First-principles data

DFT-r2SCAN gives MgRh4Al3 (space group P4/mmm) a DOS within ~0.4 eV of E_F of 0.172 states/eV per atom.
DFT-PBEsol gives a neutral Zr-on-Sn antisite (Zr_Sn) in orthorhombic ZrAuInSn (space group Pmmm) (32-atom simulation cell) a DOS within ~0.4 eV of E_F of 0.476 states/eV per atom.
rev-vdW-DF2 predicts that Ti substituting for Ta in TaW4Mo (space group P21/m) (1 in 4) has a DOS within ~0.4 eV of E_F of 0.434 states/eV per atom.
DFT-HSE06 predicts that Hf-site Ti (Ti_Hf) (site 2 of 2) in hexagonal Hf₄ZnGeC₂ (space group P6̄m2) (sublattice concentration 1/16) has a DOS within ~0.4 eV of E_F of 0.303 states/eV per atom.
HISS gives a neutral La interstitial in LaPt3Al2 (space group Cmcm) (24-atom cell) a DOS within ~0.4 eV of E_F of 0.348 states/eV per atom.
HSE03 gives Se-site Br (Br_Se) (site 4 of 4) in orthorhombic Ta₂NbMoSe₈ (space group Imm2) (sublattice concentration 1/16) (remark: doubtful: the cells may differ in a second way, such as a distortion that only some of them made, so their differences needn't come from the stated change) a DOS within ~0.4 eV of E_F of 0.407 states/eV per atom.
DFT-r2SCAN predicts that Mg4Co (space group I4/m) has a DOS within ~0.4 eV of E_F of 0.436 states/eV per atom.
DFT-HSE06 gives Au3Al2 (space group Pnma) a DOS within ~0.4 eV of E_F of 0.191 states/eV per atom.
r2SCAN+rVV10 gives FeCo5Ga2 (space group I4/mmm) a DOS within ~0.4 eV of E_F of 0.604 states/eV per atom, a spin polarization around the Fermi energy of -47.31 % and a largest on-site spin moment of 3.067 Bohr magnetons.
optB88-vdW gives a neutral Ag monovacancy (V_Ag) (site 2 of 2) in tetragonal Ag₂GaSnSe₄ (space group I4̄) (40-atom simulation cell) a DOS within ~0.4 eV of E_F of 0.212 states/eV per atom.
DFT-PBEsol predicts that Co-site Rh (Rh_Co) (11-fold site) in orthorhombic FeCo₂Ge₂ (space group Pmma) (sublattice concentration 1/12) (remark: doubtful: it relaxed to a cell whose proportions differ from the given one's by over 8%) has a DOS within ~0.4 eV of E_F of 0.850 states/eV per atom, a spin polarization around the Fermi energy of -28.21 %, a net spin magnetic moment per cell of 14.71 Bohr magnetons and a largest on-site spin moment of 2.291 Bohr magnetons.
DFT-r2SCAN predicts that Si-site Ga (Ga_Si) (3-fold site) in trigonal Yb₃Si₅ (space group P31m) (sublattice concentration 1/15) (remark: doubtful) has a DOS within ~0.4 eV of E_F of 4.261 states/eV per atom.
DFT-HSE06 gives rhombohedral TiTa₄ (space group R3̄m) a DOS within ~0.4 eV of E_F of 1.157 states/eV per atom.
HISS predicts that a neutral Al-on-Ir antisite (Al_Ir) (next to 4 Al and 8 Ir) in tetragonal ordered Ir₃In₀.₅Al₀.₅ (space group P4/mmm) (32-atom simulation cell) has a DOS within ~0.4 eV of E_F of 0.628 states/eV per atom.
DFT-r2SCAN gives C substituting for N (next to 6 Nb) in Ta3Nb2N5 (space group P-6m2) (20% C) a DOS within ~0.4 eV of E_F of 0.299 states/eV per atom.
DFT-HSE06 gives a neutral Pd monovacancy (V_Pd) (next to 10 Pd and 3 Si) in orthorhombic Pd₅Si (space group Cmcm) (36-atom simulation cell) a DOS within ~0.4 eV of E_F of 0.464 states/eV per atom.
DFT-PBEsol predicts that hexagonal Zr₅Al₄ (space group P6₃/mcm) has a DOS within ~0.4 eV of E_F of 0.848 states/eV per atom.
r2SCAN+SOC gives tetragonal LaScP (space group I4/mmm) a DOS within ~0.4 eV of E_F of 1.111 states/eV per atom.
DFT-r2SCAN gives a neutral S vacancy (site 2 of 6) in NbW3S6Te2 (space group Cm) (24-atom cell) a DOS within ~0.4 eV of E_F of 0.316 states/eV per atom.
DFT-r2SCAN gives a neutral Np monovacancy (V_Np) in tetragonal NpOS (space group P4/nmm) (24-atom simulation cell) (remark: doubtful) a DOS within ~0.4 eV of E_F of 0.787 states/eV per atom and a spin polarization around the Fermi energy of 79.26 %.
rVV10 predicts that Se-site Sb (Sb_Se) in 2Ha-tantalum diselenide (sublattice concentration 1/16) has a DOS within ~0.4 eV of E_F of 0.703 states/eV per atom.
DFT-r2SCAN gives Ga-site Sn (Sn_Ga) in monoclinic In₂GaSb₃ (space group C2/m) (sublattice concentration 1/4) a DOS within ~0.4 eV of E_F of 0.355 states/eV per atom.
DFT-PBEsol predicts that Yb-site Lu (Lu_Yb) in cubic YbHg (space group Pm3̄m) (sublattice concentration 1/16) (remark: doubtful: the average over energy may be far from the value at the Fermi level itself, and can even change the other way) has a DOS within ~0.4 eV of E_F of 4.986 states/eV per atom.
DFT-HSE06 predicts that MgRh4ZnGa2 (space group P4/mmm) has a DOS within ~0.4 eV of E_F of 0.232 states/eV per atom.